Simulation summary

At the r2SCAN meta-GGA level, the H_i[0] defect in Al2Hf6Pt [P-62m, #189] (27 atoms per supercell, pure elements as reference) shows a defect formation energy of -0.75 eV.